Computed values

amorphous Al$_{2}$O$_{3}$ film on amorphous InGaZn$_{4}$O$_{7}$, added F atom (bonded to 2 Al at 1.75 to 1.96 Å with an angle of 100°; 1.8 Å into the amorphous Al2O3 from the interface) at an O vacancy with added 2 F (charge 0; 0.9 Å into the amorphous Al2O3 from the interface) in a stack
functional: hybrid DFT (HSE06)
remark: one small model of the interface
ground-state intrinsic atomic orbital (IAO) charge on the fluorine atom: -0.52 e

nitrided SiO2 on Si(001), added F atom (bonded to 1 Si at 1.66 Å; 0.9 Å into the Si from the interface) at a regular Si-Si bond with added F (charge +1; 1.2 Å into the Si from the interface) in a stack
functional: hybrid DFT (HSE06)
remark: one small model of the interface
ground-state intrinsic atomic orbital (IAO) charge on the fluorine atom: -0.52 e